{"compound": "Rh2RuAl4", "space_group": "R3m", "system": "biaxial ε∥ = -1%, (0001) plane", "method": "r2SCAN", "lattice constant a [Å]": 2.789, "lattice constant c [Å]": 44.22, "density [g/cm³]": 6.939, "mean distance to the nearest neighbour [Å]": 2.552, "shortest distance from Al to its first shell of neighbours [Å]": 2.544, "longest distance from Al to its first shell of neighbours [Å]": 2.838}
{"compound": "BaLaTi2O6", "space_group": "P4/mmm", "system": "P = 20 GPa", "method": "r2SCAN", "lattice constant a [Å]": 3.858, "lattice constant c [Å]": 7.687, "density [g/cm³]": 6.793, "mean distance to the nearest neighbour [Å]": 2.076, "shortest distance from Ti to its first shell of neighbours [Å]": 1.911, "longest distance from Ti to its first shell of neighbours [Å]": 1.932}
{"compound": "Mn3Si2Te6", "space_group": "P-31c", "system": "P = 3 GPa", "experiment": "Mn3Si2Te6 (P-31c) at ambient pressure: a = 7.029, c = 14.255 Å", "method": "PBEsol", "remark": "not the ground state", "lattice constant a [Å]": 6.933, "lattice constant c [Å]": 11.94, "density [g/cm³]": 6.592, "mean distance to the nearest neighbour [Å]": 2.531, "shortest distance from Mn to its first shell of neighbours [Å]": 2.686, "longest distance from Mn to its first shell of neighbours [Å]": 2.782}
{"compound": "GeH3Cl", "space_group": "Cmc21", "system": "-1% biaxial strain in the (001) plane", "method": "HSE06+D3", "lattice constant a [Å]": 7.160, "lattice constant b [Å]": 5.540, "lattice constant c [Å]": 8.449, "density [g/cm³]": 2.202, "mean distance to the nearest neighbour [Å]": 1.651, "shortest distance from H to its first shell of neighbours [Å]": 1.514}
{"compound": "AuTaS3", "space_group": "Cmcm", "system": "at 12 GPa", "method": "r2SCAN", "lattice constant a [Å]": 3.268, "lattice constant b [Å]": 13.72, "lattice constant c [Å]": 7.529, "density [g/cm³]": 9.332, "mean distance to the nearest neighbour [Å]": 2.406, "shortest distance from S to its first shell of neighbours [Å]": 2.302}
{"compound": "La3B2C2N2", "space_group": "C2/m", "method": "r2SCAN", "lattice constant a [Å]": 13.03, "lattice constant b [Å]": 3.806, "lattice constant c [Å]": 6.680, "density [g/cm³]": 5.691, "mean distance to the nearest neighbour [Å]": 1.802, "β of the conventional cell [°]": 120.2}
{"compound": "Pt3Ni4Cu", "space_group": "I4/mmm", "system": "P = 5 GPa", "method": "PBEsol", "lattice constant a [Å]": 3.713, "lattice constant c [Å]": 14.09, "density [g/cm³]": 15.11, "mean distance to the nearest neighbour [Å]": 2.546, "shortest distance from Cu to its first shell of neighbours [Å]": 2.535, "longest distance from Cu to its first shell of neighbours [Å]": 2.626}
{"compound": "Ti4CrC2N3", "space_group": "I4mm", "method": "PBEsol", "remark": "not the ground state", "lattice constant a [Å]": 2.963, "lattice constant c [Å]": 20.99, "density [g/cm³]": 5.577, "mean distance to the nearest neighbour [Å]": 2.068}